Calculated properties

rev-vdW-DF2 predicts that the band of the symmetric Si-H stretch of SiH2 bonded to two Ge (one mode per cell) at the reacting site before the step SiH2* → SiH* + H* (bridging neighbouring atoms of two dimers in one row (Ge and Ge)) on otherwise clean Si(001) (2 × 1), top layer Ge (simulation cell of 2.4 nm²) has an average length of the stretching bonds of 1.505 Å.
PBEsol predicts that the band of the antisymmetric Hf-N stretch of NH2 bonded to Hf (mixed with the motion of the slab's own bonds; the higher in wavenumber of 2 such; one mode per cell) at the reacting site after the step N-H* + N-Hf(NH2)3* → (N)2Hf(NH2)2* + NH3 (earlier: HfCl4 binds at N-H and loses Cl as HCl, then NH3 replaces the grafted group's Cl with NH2, releasing HCl (three times)) on β-Si3N4(0001) functionalized with NH2 at 6.0/nm² and NH at 6.0/nm² (simulation cell of 1.5 nm²) (remark: the product may have lower forms) has an average length of the stretching bonds of 2.097 Å.
rev-vdW-DF2 gives the band of the symmetric Ga-C stretch of CH3 bonded to Ga (one mode per cell) at the reacting site after the step GaMe3 → GaMe2* + Me* on clean Ru(0001) (simulation cell of 1.0 nm²) (remark: the product may have lower forms) an average length of the stretching bonds of 2.007 Å.
r²SCAN+rVV10 gives the band of the Si-O stretch of O bonded to Ga and Si (mixed with the Ga-O stretch of O bonded to Ga and Si; one mode per cell) at the reacting site after the step O-H* + SiMe3(NMe2) → O-SiMe3* + HNMe2 on (110) face of GaAs whose topmost Ga atoms each carry one OH and whose topmost As atoms each carry one H (simulation cell of 1.4 nm²) (remark: the product may have lower forms) an average length of the stretching bonds of 1.641 Å, a longitudinal interatomic force constant (Cartesian IFC) of the bond of 24.1 eV/Å² and a contrib. of named motion to band of 74 %.
PBEsol gives the band of the O-H stretch of OH bonded to Hf and Si (one mode per cell) at the reacting site before the step Hf-O-H* + GaMe3 → Hf-O-GaMe2* + CH4 (earlier: HfCl4 binds at O-H and loses Cl as HCl, then H2O replaces the grafted group's Cl with OH, releasing HCl (three times)) on SiO2(101) (α-cristobalite, 4.9 single silanols/nm²) (simulation cell of 1.6 nm²) an average length of the stretching bonds of 0.982 Å.
PBEsol gives the band of the Hf-O stretch of OH bonded to Hf (mixed with the bend of OH bonded to Hf; 2 modes per cell) at the reacting site before the step O-H* + MoO2Cl2 → O-MoO2Cl* + HCl on OH-terminated amorphous HfO2 (6.7 OH nm⁻²) (simulation cell of 1.2 nm²) (remark: one small patch, and a learned potential made the glass) an average length of the stretching bonds of 2.013 Å.
rev-vdW-DF2 gives the band of the C-H stretch of CH bonded to two C and two Mo (the lower in wavenumber of 2 such; one mode per cell) at the reacting site after the step C5H5* → C5H4* + H* (earlier: Cp is adsorbed alone) on bare Mo(110) (1.1 nm² cell) (remark: the product may have lower forms) an average length of the stretching bonds of 1.124 Å.
rev-vdW-DF2 gives the band of the S-H stretch of weakly hydrogen-bonded SH2 bonded to Zn (the higher in wavenumber of 2 such; one mode per cell) at the reacting site before the step S-H* + HfCl4 → S-HfCl3* + HCl on zinc-blende ZnS(110) with 1 ML of H2S (one per surface Zn), one-third dissociated into SH and H (simulation cell of 1.2 nm²) an average length of the stretching bonds of 1.379 Å.
r²SCAN+rVV10 gives the band of the Mo-O stretch of O bonded to two Al and Mo (mixed with the skeletal bend at Al bonded to six O; one mode per cell) at the reacting site after the step MoF6 → MoF5* + F* on clean (0001) face of α-phase Al2O3 (simulation cell of 1.4 nm²) (remark: the product may have lower forms) an average length of the stretching bonds of 1.810 Å, a longitudinal interatomic force constant (Cartesian IFC) of the bond of 23.1 eV/Å² and a contrib. of named motion to band of 52 %.
r²SCAN+rVV10 gives the band of the Mo-O stretch of O bonded to Mo (the higher in wavenumber of 2 such; one mode per cell) at the reacting site after the step O-H* + O-MoO2Cl* → (O)2MoO2* + HCl (earlier: MoO2Cl2 binds at O-H and loses Cl as HCl) on OH-terminated amorphous InGaZnO4 (6.9 OH nm⁻²) (simulation cell of 1.2 nm²) (remark: one small patch, and a learned potential made the glass; the product may have lower forms) an average length of the stretching bonds of 1.693 Å and a longitudinal interatomic force constant (Cartesian IFC) of the bond of 49.1 eV/Å².
r²SCAN+rVV10 predicts that the band of the symmetric Mo-O stretch of O bonded to Mo (one mode per cell) at the reacting site after the step Ge-H* + MoO2Cl2 → Ge-MoO2Cl* + HCl on (111) face of germanium with one hydrogen atom chemisorbed on each outermost atom (simulation cell of 1.2 nm²) (remark: the product may have lower forms) has an average length of the stretching bonds of 1.688 Å and a longitudinal interatomic force constant (Cartesian IFC) of the bond of 48.5 eV/Å².
r²SCAN+rVV10 gives the band of the symmetric C-H stretch of CH3 bonded to Si (2 modes per cell) at the reacting site after the step SiMe3* → SiMe2* + Me* (earlier: SiMe3(NMe2) dissociates at its bond to NMe2) on clean Ir(111) (simulation cell of 1.0 nm²) (remark: the product may have lower forms) an average length of the stretching bonds of 1.096 Å and a longitudinal interatomic force constant (Cartesian IFC) of the bond of 29.4 eV/Å².
PBEsol gives the band of the symmetric Al-Si stretch of Si bonded to three Al and two C (mixed with the motion of the slab's own bonds; one mode per cell) at the reacting site after the step SiMe3* → SiMe2* + Me* (earlier: SiMe3(NMe2) dissociates at its bond to NMe2) on clean Al(111) (simulation cell of 1.1 nm²) (remark: the product may have lower forms) an average length of the stretching bonds of 2.662 Å.
PBEsol predicts that the band of the antisymmetric C-H stretch of CH3 bonded to N (the lower in wavenumber of 2 such; 6 modes per cell) at the reacting site after the step C-H* + Hf(NMe2)4 → C-Hf(NMe2)3* + HNMe2 on H-passivated diamond(111) with a single H on each top-layer C (simulation cell of 0.9 nm²) (remark: the product may have lower forms) has an average length of the stretching bonds of 1.113 Å.
rev-vdW-DF2 gives the band of the Al-C stretch of CH3 bonded to Al (mixed with the rock of CH3 bonded to Al; one mode per cell) at the reacting site after the step AlMe3 → AlMe2* + Me* on clean Rh(111) (simulation cell of 1.0 nm²) (remark: the product may have lower forms) an average length of the stretching bonds of 1.959 Å.
rev-vdW-DF2 predicts that the band of the symmetric Ru-C stretch of CH bonded to two C and Ru (mixed with the symmetric W-Ru stretch of Ru bonded to five C and four W; one mode per cell) at the reacting site after the step RuCp2 → Ru(C5H5)* + C5H5* on clean W(110) (simulation cell of 1.1 nm²) (remark: the product may have lower forms) has an average length of the stretching bonds of 2.321 Å.